Calculated properties

Q: What does DFT (PBEsol) give for PbGeO3 (space group Pm-3m) (-1% uniaxial strain along [001])?
A: The elastic strain energy is 0.727 meV atom⁻¹ and the axial stress under uniaxial loading (tensile positive) is -2.120 GPa.

Task: estimate the PET-MAD-S 1.6 (machine-learned potential) result for Hf3TiAl2C2 (space group P3m1) (+1.5% biaxial strain in the (10-10) plane).
Answer: elastic strain energy 6.701 meV atom⁻¹ and average in-plane stress (σ<sub>xx</sub> + σ<sub>yy</sub>)/2 (tensile > 0) 4.412 GPa

Task: estimate the r2SCAN+rVV10 result for Bi<sub>3</sub>Se<sub>4</sub> (bismuth selenide) (space group R-3m, rhombohedral) (ε_[1-100] = +0.8%, uniaxial) (remark: doubtful).
Answer: elastic strain energy -0.023 meV atom⁻¹

Q: What does rVV10 give for PtS<sub>2</sub> (platinum sulfide) (space group P-3m1, trigonal) ((0001) biaxial strain, ε = +2%)?
A: The elastic strain energy is 9.341 meV atom⁻¹ and the average in-plane stress (σ<sub>xx</sub> + σ<sub>yy</sub>)/2 (tensile > 0) is 3.921 GPa.

Q: What does Stillinger-Weber (force field) give for zinc-blende ZnS (space group F-43m) (+1.5% biaxial strain in the (001) plane)?
A: The elastic strain energy is 2.254 meV atom⁻¹ and the average in-plane stress (σ<sub>xx</sub> + σ<sub>yy</sub>)/2 (tensile > 0) is 1.217 GPa.

Task: estimate the DFT (PBE) result for wurtzite BAs (space group P6<sub>3</sub>mc, hexagonal) (+2% (0001) biaxial strain, out-of-plane dimension fixed).
Answer: elastic strain energy 12.13 meV atom⁻¹ and average in-plane stress (σ<sub>xx</sub> + σ<sub>yy</sub>)/2 (tensile > 0) 6.709 GPa

Task: estimate the r2SCAN meta-GGA result for GaAl<sub>2</sub>As<sub>3</sub> (gallium aluminum arsenide) (space group P3m1, trigonal) ((0001) biaxial strain, ε = +2.4%).
Answer: elastic strain energy 13.41 meV atom⁻¹ and average in-plane stress (σ<sub>xx</sub> + σ<sub>yy</sub>)/2 (tensile > 0) 3.795 GPa

Q: What does MACE-MPA-0 (machine-learned potential) give for ordered Al<sub>0.5</sub>In<sub>0.5</sub>GaO<sub>3</sub> (space group P-3m1, trigonal) ((10-10) biaxial strain, ε = +1.5%)?
A: The elastic strain energy is 3.426 meV atom⁻¹ and the average in-plane stress (σ<sub>xx</sub> + σ<sub>yy</sub>)/2 (tensile > 0) is 3.283 GPa.

Task: estimate the PET-OMat-S (machine-learned potential) result for SnGe2Si3N8 (space group Pm) (-2% uniaxial strain along [010]).
Answer: elastic strain energy 5.640 meV atom⁻¹ and axial stress under uniaxial loading (tensile positive) -7.580 GPa

Task: estimate the MACE-MPA-0 (machine-learned potential) result for Au<sub>7</sub>Cu intermetallic (space group C2/m, monoclinic) ((100) biaxial strain, ε = +1%).
Answer: elastic strain energy 1.368 meV atom⁻¹ and average in-plane stress (σ<sub>xx</sub> + σ<sub>yy</sub>)/2 (tensile > 0) 1.219 GPa

Q: What does DFT-LDA give for Hg<sub>2</sub>Zn<sub>4</sub>Se<sub>3</sub>Te<sub>3</sub> (space group P3m1, trigonal) (+6.75% [11-20]/[0001] shear strain)?
A: The elastic strain energy is 5.627 meV atom⁻¹ and the shear stress σ<sub>s</sub> is 1.020 GPa.

Q: What does DFT (PBE) give for ordered Ge<sub>1.5</sub>Si<sub>1.5</sub>N<sub>4</sub> (space group C2, monoclinic) (ε_[100] = -0.5%, uniaxial)?
A: The elastic strain energy is 0.291 meV atom⁻¹ and the axial stress under uniaxial loading (tensile positive) is -1.628 GPa.